Computed values

r²SCAN gives Zn2OS (I-42d) (-3.6% biaxial strain in the (100) plane, other dimensions held) a mean distance to the closest neighbouring atom of 2.030 Å, a minimum first-shell coordination distance d$_{min}$ of S of 2.261 Å and a longest S bond length in the first coordination shell of 2.264 Å.

r²SCAN predicts that tetragonal lithium zinc gallium oxide LiZn$_{2}$GaO$_{4}$ (I-42m) (in the LiZn$_{2}$AlO$_{4}$ lattice) has a mean distance to the closest neighbouring atom of 1.886 Å and a mean bond length between the Ga site and its 4 nearest neighbours of 1.850 Å.

r²SCAN gives cubic intermetallic MgAuPtAl (F-43m) (in the MgRhPtAl lattice) a mean distance to the closest neighbouring atom of 2.641 Å and a mean bond length between the Au site and its 8 nearest neighbours of 2.641 Å.

GGA-PBEsol gives orthorhombic cobalt monosilicide (Immm) (in the RuSi lattice) a mean distance to the closest neighbouring atom of 2.384 Å and a mean bond length between the Co site and its 6 nearest neighbours of 2.435 Å.

HSE gives tetragonal rubidium palladium hydride Rb$_{2}$PdH$_{2}$ (I4/mmm) (in the Cs$_{2}$PdH$_{2}$ lattice) a mean distance to the closest neighbouring atom of 2.309 Å and a mean bond length between the Rb site and its 5 nearest neighbours of 3.221 Å.

GGA-PBEsol predicts that MgCu2Zn (Fm-3m) (on the lattice of MgAg2Zn) has a mean distance to the closest neighbouring atom of 2.762 Å and a mean bond length between the Cu site and its 8 nearest neighbours of 2.762 Å.

r²SCAN predicts that tetragonal intermetallic BaMgCu (P4/nmm) (in the BaMgAu lattice) has a mean distance to the closest neighbouring atom of 2.987 Å and a mean bond length between the Cu site and its 4 nearest neighbours of 2.760 Å.

GGA-PBEsol gives Ga3C (R-3m) (on the lattice of Al3C) a mean distance to the closest neighbouring atom of 2.272 Å and an average distance from the Ga site to the atoms in its nearest-neighbour shell of 2.651 Å.